Simulation summary

At the DFT-r2SCAN level, IrSi2 in Fm-3m shows an area fraction of {100} facets in the Wulff shape of 0.0 %.

According to r2SCAN+rVV10, AlCu2Se3 in Imm2 (face: (1 0 0)) has an area fraction of {100} facets in the Wulff shape of 22 %.